PBEsol run on wurtzite AlP (P63mc) finished: lattice constant a = 3.865 Å, lattice parameter c = 6.346 Å, density = 2.344 g/cc, avg. NN distance r_NN = 2.369 Å, shortest interatomic distance = 2.369 Å; vs expt.: AlP (F-43m): density 2.42 g/cm³
GFN1-xTB (tight binding) run on SnSi3Ge3C (Cm) finished: density of states N(E) averaged over approximately E_F ± 0.4 eV = 0.161 states/eV per atom
PBEsol run on pyrolusite (manganese(IV) oxide), (001) surface, thickness t = 5.7 Å (remark: not the ground state) finished: avg. NN distance r_NN = 1.773 Å, extent of the slab's atomic coordinates along the surface normal = 4.436 Å, shortest interatomic distance = 1.742 Å
LDA run on Sc2InN3 (001) (Immm), thickness t = 19.2 Å (remark: doubtful: it includes the strain energy of another functional's geometry) finished: surface energy per unit area = 3.0 J/m²
PBEsol run on ordered In0.5Ga0.5N (11-20) (P3m1), thickness t = 8.4 Å finished: electron affinity = 4.7 eV
PBEsol+U run on NaCrSe2, (11-20)-oriented film, ~8 Å thick, indexed on the ordered crystal's axes, outermost Na replaced by Cu finished: total magnetic moment per atom = 0.8 μB per atom
PBE+D3(BJ) run on SbPO4 (P21/m), sheet, 2 layers (remark: doubtful) finished: hole effective mass m_h* harmonically averaged over directions = 1.563 mₑ
SCAN run on tin(II) sulfate, atomically thin sheet finished: electron affinity = 3.6 eV
r²SCAN+rVV10 run on Ti2Cl3Br3 (R3), sheet, 1 layer (remark: doubtful) finished: ionization potential (IP) = 5.7 eV
PBEsol run on ordered GaAs0.8Sb0.2 (010) (Imm2), thickness t = 10.2 Å finished: electron affinity = 4.3 eV
GLLB-SC run on alpha-stannous selenide, atomically thin sheet, number of layers: 1 (remark: doubtful) finished: hole effective mass m_h* harmonically averaged over directions = 0.142 mₑ
PBE+D3(BJ) run on zinc(II) chloride (R-3m), atomically thin sheet, 4L finished: avg. NN distance r_NN = 2.469 Å, vertical height h between the lowest and highest atoms = 20.28 Å, mean interlayer distance = 5.842 Å
PBE run on Bi2TaSbO8 (Immm) finished: mean atomic volume = 15 A^3/atom
r2SCAN run on MnP-type chromium(III) phosphide (100), thickness t = 5.3 Å (remark: doubtful) finished: workfunction = 5.0 eV
PBEsol run on Ga4P3As (Amm2), neutral Ga-on-P antisite (site 1 of 2), 32-atom cell, from the pure elements (remark: doubtful: it includes the strain energy of another functional's geometry) finished: defect formation enthalpy ΔH_f = 2.3 eV
LAK run on Be3Cu (C2/m) finished: density of states N(E) averaged over approximately E_F ± 0.4 eV = 0.148 states/eV per atom